Calculated properties

## AlCl3O2S (P-1, #2)
r²SCAN+rVV10 results
Al 3p PDOS per atom integrated over occupied states: 0.8
mean energy of the filled aluminum 3p states measured from the valence band edge: -3.37 eV
S 3p PDOS per atom integrated over occupied states: 2.2
mean energy of the filled sulfur 3p states measured from the valence band edge: -5.33 eV
Cl 3p PDOS per atom integrated over occupied states: 5.4
mean energy of the filled chlorine 3p states measured from the valence band edge: -1.17 eV

## lanthanum tantalate (LaTaO4) (C2/c, #15)
DFT-r2SCAN results
density-of-states mass of conduction electrons: 2.7 m_e
N_c at 300 K: 1.1e+20 per cm³
energy distance from the lowest conduction band to the next: 0.04 eV
hole eff. mass: 2.4 m_e
hole DOS effective mass: 3.5 m_e
valence-band effective DOS at 300 K: 1.7e+20 per cm³

## Br2F6Ru (P-1, #2)
r²SCAN+rVV10 results
ΔE_hull: 0.0 meV/atom
atomisation energy per atom: 3.14 eV per atom
ρ_calc: 4.21 g/cm3

## Cu3Au4Ga (Cmmm)
DFT-r2SCAN results
main component V_zz of the EFG tensor at Ga: 12.8 ×10²¹ V/m²
electric field gradient asymmetry η at the gallium nucleus: 0.40
magnitude of the Ga quadrupole coupling constant: 53.1 MHz
highest-frequency Ga NQR line: 27.3 MHz